Simulation summary

crystal & space group & case & theory & result \\
\hline
ordered Hf₀.₅Zr₀.₅C & R3̄m & - & PBEsol & ρλ along the c-axis 30.57 10⁻¹⁶ Ω m² \\
Cd2 Ge2 La1 & P3̄m1 & - & PBEsol & ρλ along the c-axis 14.46 10⁻¹⁶ Ω m² \\
Al2 Cu1 Ti1 & R3m & - & PBE & ρλ along the c-axis 29.76 10⁻¹⁶ Ω m² \\
Ca1 Cu2 Si2 & I4/mmm & - & PBEsol & ρλ along the c-axis 9.610 10⁻¹⁶ Ω m² \\
Sn5C & P3m1 & - & PBEsol & ρλ along the c-axis 61.66 10⁻¹⁶ Ω m² \\
Ga1 Ti2 & P6₃/mmc & - & PBE & ρλ along the c-axis 6.382 10⁻¹⁶ Ω m² \\
C1 N1 Zr3 & R3m & - & PBEsol & ρλ along the c-axis 21.19 10⁻¹⁶ Ω m² \\
Al2 As2 Na1 & R3̄m & - & rev-vdW-DF2 & ρλ along the c-axis 116.9 10⁻¹⁶ Ω m² \\
C1 N2 Nb1 W2 & P3m1 & - & PBE & ρλ along the c-axis 16.09 10⁻¹⁶ Ω m² \\
Ga3 Ni2 & P3̄m1 & - & PBEsol & ρλ along the c-axis 17.64 10⁻¹⁶ Ω m² \\
TaCo2Ag & P4/mmm & - & PBE & ρλ along the c-axis 55.82 10⁻¹⁶ Ω m² \\
Ni & - & collinear AFM, moments changing sign from one (001) plane to the next & RPBE & ρλ along the c-axis 3.658 10⁻¹⁶ Ω m²; total energy minus that of the run with ferromagnetic starting moments 62.60 meV per Ni atom \\
Al3 Rh1 Ru2 & P3̄m1 & - & PBE & ρλ along the c-axis 10.02 10⁻¹⁶ Ω m² \\
Ba1 Bi2 Ir2 & I4/mmm & - & PBEsol & ρλ along the c-axis 14.27 10⁻¹⁶ Ω m² \\
Ge3 Na1 Rh1 & I4mm & - & PBEsol & ρλ along the c-axis 15.82 10⁻¹⁶ Ω m² \\
S2 V3 & R32 & in the Ni₃S₂ lattice & PBE & ρλ along the c-axis 7.776 10⁻¹⁶ Ω m² \\
Al3 Pt2 & P3̄m1 & in the Pt₂Ga₃ lattice & PBE & ρλ along the c-axis 28.33 10⁻¹⁶ Ω m² \\
Ni1 Ru2 & P6₃/mmc & - & PBEsol & ρλ along the c-axis 5.421 10⁻¹⁶ Ω m²; Hill-averaged shear modulus GH 137.1 GPa; Young's modulus E in the Hill approximation 356.8 GPa; C11 509.3 GPa; C12 214.6 GPa; C13 178.4 GPa \\
Hg2 Li1 & P6/mmm & - & PBEsol & ρλ along the c-axis 10.11 10⁻¹⁶ Ω m² \\
L10 NiCu & - & - & PBEsol & ρλ along the c-axis 8.614 10⁻¹⁶ Ω m² \\
Mo1 P3 Ta1 W1 & P3m1 & - & PBEsol & ρλ along the c-axis 10.82 10⁻¹⁶ Ω m² \\
Au2 Ca1 Si2 & I4/mmm & - & PBE & ρλ along the c-axis 12.54 10⁻¹⁶ Ω m² \\
Au1 Cu2 Pd1 Sn2 & I4mm & - & PBEsol & ρλ along the c-axis 18.74 10⁻¹⁶ Ω m² \\
Ga3 Pt2 & P3̄m1 & - & PBEsol & ρλ along the c-axis 24.86 10⁻¹⁶ Ω m² \\